Calculated properties

| Crystal | Case | Theory | Remark | Quadrupole coupling C_Q of ¹⁷O [MHz] | Field-gradient asymmetry η |
|---|---|---|---|---|---|
| amorphous In-Ga-Zn oxide (In:Ga:Zn = 1:1:2) | O atom (of a hydroxyl; neighbours Zn at 2.03 Å (which has 5 O), Zn at 2.07 Å (4 O), In at 2.48 Å (6 O); H at 0.970 Å; 0.97 Å from the defect) at interstitial H (charge -1; as a hydroxyl; nearest metals Zn at 2.4 Å, Zn at 2.5 Å, Zn at 2.6 Å, In at 2.8 Å and Zn at 3.1 Å) | LAK on r2SCAN geometries | such values missed their lab check; a learned potential made the glass; it may ionize in a larger cell; metals trap two of the electrons, and in HSE06 such forms are almost never as stable as charge +1 | -6.70 | 0.32 |